Simulation summary

r2SCAN run on ScFeOs in Imma finished: cell volume per atom = 15.7 Å³ per atom
r2SCAN + spin-orbit coupling run on Al2Ca6Mg5O36Si11 in P1, no. 1 finished: spin-orbit-induced spin splitting in the valence band = 2 meV, CB spin splitting = 0.00 meV